Computed values

We ran r²SCAN+rVV10 on GaPSeS3 (space group P1) and found that its density-of-states mass of the electrons is 0.91 mₑ, its electron mass in the lightest direction is 0.57 mₑ, its electron mass in the heaviest direction is 1.37 mₑ, its electrons' distance to the next band at their edge is 0.87 eV, its density-of-states mass of the holes is 0.84 mₑ and its hole mass in the lightest direction is 0.58 mₑ.
When CsCu2Cl3 (space group Cmcm) is calculated with r²SCAN+rVV10, the density-of-states mass of the electrons is 0.44 mₑ, the electron mass in the lightest direction is 0.45 mₑ, the electron mass in the heaviest direction is 0.45 mₑ, the electrons' distance to the next band at their edge is 2.00 eV, the density-of-states mass of the holes is 4.96 mₑ and the hole mass in the lightest direction is 5.16 mₑ.
We ran r2SCAN on bismuth sulfochloride (space group Pnma) and found that its density-of-states mass of the electrons is 1.54 mₑ, its electron mass in the lightest direction in r2SCAN is 0.31 mₑ, its electron mass in the heaviest direction is 1.42 mₑ, its electrons' distance to the next band at their edge is 0.51 eV, its density-of-states mass of the holes is 4.34 mₑ and its hole mass in the lightest direction is 1.18 mₑ.
When SbCl3 (space group Pnma) is calculated with r²SCAN+D3, the density-of-states mass of the electrons is 1.484 mₑ, the electron mass in the lightest direction is 0.769 mₑ, the electron mass in the heaviest direction is 2.292 mₑ, the electrons' distance to the next band at their edge is 0.53 eV, the density-of-states mass of the holes is 3.649 mₑ and the hole mass in the lightest direction is 2.274 mₑ.